Simulation summary

a-Si₃N₄ slab terminated by NH₂ (4.3 nm⁻²) and NH (4.3 nm⁻²), bis(ethylcyclopentadienyl)ruthenium adsorbed on a full inhibitor layer of acetic acid (bound by AcOH + NH2* → C2H3O2* + NH3; 4.3 per nm²), slab cell with a surface area of 1.16 nm²; transition-state theory on rev-vdW-DF2//r2SCAN+rVV10 (remark: not checked against measurements; one patch of a glass that a learned potential made; the slab has a lower form; with estimated vibrations); activation energy for molecular desorption from the Arrhenius equation at 250 °C 0.56 eV; log10[k_des,mol (s⁻¹)] at 150 °C 11.5; log10[k_des,mol (s⁻¹)] at 250 °C 12.8